| Compound | Space group | Theory | Nearest neighbours (Zr–Zr) [Å] | Nearest neighbours (Zr–Ga) [Å] | Nearest neighbours (Zr–Sn) [Å] |
|---|---|---|---|---|---|
| SnGaZr6 | #200 | r²SCAN | 2.74 | 3.10 | 3.12 |